Compound & Case & Method & Remark & Result \\
\hline
low-density amorphous InGaZnO$_4$ (4.75 g/cm³) & Ga atom (with a share of the trapped electrons; neighbours O at 1.84, 1.84 and 1.95 Å; nearest metal In at 2.68 Å; 1.63 Å from the defect) at an O vacancy (charge 0; the missing O was bonded to 1 In and 2 Ga; nearest metals In at 1.6 Å, Ga at 1.6 Å, Ga at 2.5 Å, Ga at 3.3 Å and Ga at 3.6 Å) & r2SCAN ΔSCF & not checked against measurements; a learned potential made the glass; includes a lasting rearrangement of the glass & core-electron binding energy shift ΔCEBE of Ga 2p from the Ga mean in the defect-free film -0.82 eV \\
extra Se atom at an in-layer interstitial site of free-standing ML 2H-WSe$_2$ at 2% tensile biaxial strain & - & HSE06 & such values missed their lab check & (2+/+) thermodynamic transition level above the valence band edge -0.15 eV; (2+/+) thermodynamic transition level below the conduction band edge 1.94 eV; (+2/+1) charge transition level relative to the vacuum level -5.71 eV \\
P-doped silica glass (PSG, atomic P/Si = 1/8, Si$_{32}$P$_4$O$_{74}$ supercell) & reaction Si-O + HCl → Si-Cl + H-O of one molecule with one Si-O bond, pre-reaction complex at a representative 1.61 Å Si–O bond, attacked Si coordinated by 4 O, leaving O by 2 Si at 158° to that bond & r2SCAN+rVV10 & the glass is a bond-switching model & Si–O distance (attacked atom to leaving atom) 1.61 Å; Si–Cl_mol distance at the attacked Si 4.04 Å; separation between the incoming molecule's Cl and the transferred H 1.30 Å; distance d(O–H) between the leaving and transferred atoms 3.97 Å \\
gaseous SOI2 & name: diiodooxosulfur & ωB97X-D3(BJ) & - & zero-point energy 0.161 eV \\
reaction cyclo[C(CHC)CH(O)CHCCCH]* → cyclo[C(CH)CH(O)CHCCCH]* + C* on Ru(10-11) & - & harmonic transition-state theory on optB88-vdW//rev-vdW-DF2 & the same calculation in rev-vdW-DF2 missed its lab check on barriers & log₁₀ of the forward rate constant k$_f$ (s⁻¹) at 200 °C 0.5; log₁₀ of the forward rate constant k$_f$ (s⁻¹) at 300 °C 2.7; log₁₀ of the forward rate constant k$_f$ (s⁻¹) at 400 °C 4.2; lg(k$_{rev}$/s⁻¹) at 300 °C, site-normalised, unit coverages 0.0 \\
CH$_2$F$_2$ on unpassivated, bare Ir(111) & adsorbed as the whole molecule, 0.98 per square nanometre & r2SCAN+rVV10 & this method missed its lab check & adsorption energy (negative if bound) -0.33 eV \\
amorphous In-Ga-Zn oxide (In:Ga:Zn = 2:3:1) & O atom (bonded to 1 In, 2 Ga and 1 Zn at 1.87 to 2.09 Å), defect-free, quenched sample 2 & LAK on r2SCAN geometries & such values missed their lab check; a learned potential made the glass & oxygen-17 quadrupolar coupling C_Q 1.92 MHz \\
gaseous MoCl(PMe3) & name: chloro(trimethylphosphine)molybdenum & binary-encounter-Bethe (BEB) theory on Hartree-Fock orbitals with an ωB97M-V threshold & not checked against measurements; Hartree-Fock's electronic state may differ from DFT's & Maxwellian electron-impact ionization rate coefficient at T$_e$ = 2 eV 1.1e-15 m³/s; Maxwellian electron-impact ionization rate coefficient at T$_e$ = 3 eV 6.7e-15 m³/s; Maxwellian electron-impact ionization rate coefficient at T$_e$ = 5 eV 3.6e-14 m³/s; Maxwellian electron-impact ionization rate coefficient at T$_e$ = 10 eV 1.6e-13 m³/s \\
wurtzite-structure Al$_{0.67}$Sc$_{0.33}$N containing 4.17 at.% magnesium and 4.17 at.% hafnium relative to total cations & unstressed single-domain crystal, disorder represented by a single Al$_{28}$Sc$_{16}$Hf$_2$Mg$_2$N$_{48}$ quasirandom cell & PBEsol & not checked against measurements & piezoelectric modulus e$_{33}$ 2.96 C m⁻²; piezoelectric modulus e$_{31}$ -0.79 C m⁻²; piezoelectric modulus e$_{15}$ -0.23 C m⁻²; substrate-clamped piezoelectric coefficient (e$_{31}$,f) -3.27 C m⁻² \\
Si(111) terminated with one Cl per outermost Si atom & etch step H(g) → H (on its neighbour Si), with none of the surface's bonds parted (the first reaction of H• near the Si-Si back bond of (*Si)3SiCl), 1.15 nm² surface cell & transition-state theory on r2SCAN+rVV10 & this method missed its lab check on barriers; another bond may react more easily; semilocal DFT tends to lower or remove radicals' barriers; the saddle may be that of another motion & log10 of the rate of passing over the activation barrier in s⁻¹ per available site, gas reactant at 1 Torr, 25 °C 2.3; log10 of the rate of passing over the activation barrier in s⁻¹ per available site, gas reactant at 1 Torr, 250 °C 3.5; log10 of the rate of passing over the activation barrier in s⁻¹ per available site, gas reactant at 1 Torr, 600 °C 4.2 \\
reaction TaCp(CO)2* → Ta(CO)2* + (Cp)* on Al-terminated Al3Ta(110) & - & rev-vdW-DF2 & this method puts whole depositions too far uphill & energy change of the surface reaction, each species adsorbed on its own 1.22 eV \\
gaseous RuOCl & name: chlorooxoruthenium & r2SCAN-D4//ωB97X-D3(BJ) & a ground state's spin is unsure & electronic energy of the S = 1/2 state relative to the S = 3/2 state 0.21 eV \\
gaseous Ta((CH3)3CN)(N(CH3)2)2Cl & - & ωB97X-D3(BJ) & - & permanent electric dipole moment (μ) 2.96 D \\
O at the coincidence interface of Ir(111) with Al-terminated α-Al2O3(0001) & one solute atom per 0.77 nm², matched at 3:1 surface cells, rotated by 30°, Al2O3 strained by -1.1% and -1.1% & PBEsol & not checked against measurements; an idealized interface, with no sites tried inside the Al2O3; the cell's two interfaces act on each other across the thin layer & E$_{seg}$,min (from a bulk Ir substitutional site, negative if bound) -1.86 eV \\
oxygen vacancy in amorphous indium–zinc oxide (In:Zn atomic ratio 1:5) & 150-atom supercell, sample 6 & HSE06 + transition-state theory with r2SCAN prefactors & a learned potential made the glass; not checked against measurements & effective activation energy of defect diffusion, charge state +2, 100 to 400 °C 1.02 eV; lg(D$_0$ / cm² s⁻¹), charge state +2, Arrhenius fit over 100–400 °C -2.4 \\
β-Si$_3$N$_4$ (0001) with surface densities of 6.0 nm⁻² for NH$_2$ and 6.0 nm⁻² for NH & C atom (in C3H12HfN3; bonded to 3 H and N) of the adsorbed product of the step N-Hf(NH2)(NEtMe)2* + NH3 → N-Hf(NH2)2(NEtMe)* + HNEtMe (earlier: Hf(NEtMe)4 binds at N-H and loses NEtMe as HNEtMe, then NH3 replaces the grafted group's NEtMe with NH2, releasing HNEtMe), adsorption density 0.67 nm⁻² & HSE06 ΔSCF on r2SCAN+rVV10 geometries & not checked against measurements; the product may have lower forms & C 1s core-level shift relative to C bonded to 3 H and one N in gas-phase Hf(NEtMe)4 -1.29 eV \\